DFT results

With DFT (r2SCAN), we obtain for CeCoB<sub>4</sub> (space group P4/mmm, no. 123) a ΔE<sub>f</sub> of -0.6 eV per atom.
With DFT (r2SCAN), we obtain for EuTa<sub>2</sub>S<sub>6</sub> (space group P-1, no. 2) (remark: the magnetic order is undecided) a net magnetic moment μ of 0.0 μB/atom.
Calculations on Ca<sub>4</sub>AuSb<sub>3</sub> (space group P2<sub>1</sub>/m, no. 11) with DFT (r2SCAN) yield a mean atomic volume of 31 Å³ per atom.
With HSE06 fit to orders, Monte Carlo, we obtain for SnV<sub>3</sub>O<sub>8</sub> (space group P1, no. 1) a T<sub>C</sub> (HSE06, energy mapping) of 64 K.
Calculations on the MnPt<sub>2</sub>(110) surface (space group P4/mmm, no. 123) with DFT (r2SCAN) yield an E<sub>surf</sub> of 2.0 J/m².
With r2SCAN+U, we obtain for CoAl<sub>2</sub>TiO<sub>6</sub> (space group R3, no. 146) a ΔE<sub>f</sub> of -2.9 eV per atom.
Calculations on the (001) surface of BaZrSe3 (space group Pnma) with r2SCAN+rVV10 yield an E<sub>surf</sub> of 0.6 J/m².
Calculations on Ruddlesden–Popper Sr<sub>3</sub>V<sub>2</sub>O<sub>7</sub> with r2SCAN+U yield a D<sub>calc</sub> of 5.24 g/cm3 and an energy relative to competing phases of 7 meV/atom.
Calculations on Cu<sub>3</sub>GaO<sub>6</sub> (space group P2<sub>1</sub>/c, no. 14) with DFT (r2SCAN) yield a ΔE<sub>f</sub> of -0.9 eV per atom.
Calculations on Ba<sub>2</sub>RuO<sub>6</sub> (space group Fm-3m, no. 225) with DFT (r2SCAN) yield a mean atomic volume of 15 Å³ per atom.
With DFT (r2SCAN), we obtain for the BiTiOsO<sub>6</sub>(02-21) surface (space group R3, no. 146) (remark: may be polar) an E<sub>surf</sub> of 0.8 J/m².
With r2SCAN+rVV10, we obtain for IrWSe5 (space group P-1) a ΔE<sub>f</sub> of -0.4 eV per atom.